First-principles data

SevenNet-0 (machine-learned potential) gives the (101̄0) surface plane of w-AlN (10.7 Å thick) a surface energy of 2.08 J/m2.